DFT results

Calculations on rhombohedral Ca<sub>7</sub>SCl<sub>12</sub> (space group #148) with DFT-r2SCAN yield a magnetic moment of 0.0 μB/atom. Calculations on cubic BaBi<sub>4</sub>Sb<sub>3</sub> (space group #221) with DFT-r2SCAN yield a theoretical energy band gap of 0.0 eV.